First-principles data

LaAu2InGa (P4/nmm) | r²SCAN | resistivity times mean free path along worst axis: 24.4 ×10⁻¹⁶ Ω m²
ScPdPt (P6_3/mmc) | r²SCAN | resistivity times mean free path along worst axis: 14.3 ×10⁻¹⁶ Ω m²